r²SCAN on HSE06 geometries run on monoclinic HfO2 [P21/c], W on Hf's site next to a vacancy of O, charge -1, spin 3/2, on the O site with 3 Hf at a mean 2.08 Å, about C1 symmetry, nucleus: O with 1 W at 2.13 Å and 3 Hf at 2.13 to 2.21 Å, 2.13 Å from the atom with the most spin (remark: in a test radical the isotropic part was over 25% off the all-electron value) finished: ¹⁷O isotropic hyperfine coupling constant = -6.66 MHz, axial component of the ¹⁷O hyperfine tensor, (A∥ − A_iso)/2 = 2.49 MHz
DD-PBE0 on HSE06 geometries run on monoclinic ZrO2 [No. 14], Si_Zr–Mg_Zr complex, charge -1, spin 1/2, about C1 symmetry, nucleus: O with 2 Zr at 2.09 to 2.15 Å, with the most spin (remark: this charge is never the stable one) finished: ¹⁷O isotropic hyperfine coupling constant = -43.5 MHz, axial component of the ¹⁷O hyperfine tensor, (A∥ − A_iso)/2 = -125 MHz, ¹⁷O CQ = -14.2 MHz, Voronoi atomic spin population ρ = 0.840 electrons
HSE06 run on alpha-Al2O3 [No. 167], N_O–Mg_Al complex, charge +3, spin 1/2, about C1 symmetry, nucleus: O with 3 Al at 1.83 to 1.90 Å and 1 Mg at 1.89 Å, 2.68 Å from the atom with the most spin finished: ¹⁷O isotropic hyperfine coupling constant = -2.33 MHz, axial component of the ¹⁷O hyperfine tensor, (A∥ − A_iso)/2 = -1.99 MHz, ¹⁷O CQ = -2.29 MHz, EFG asymmetry parameter η = 0.77, Voronoi atomic spin population ρ = 0.009 electrons, p-orbital spin population in the atom's PAW sphere = 0.008 electrons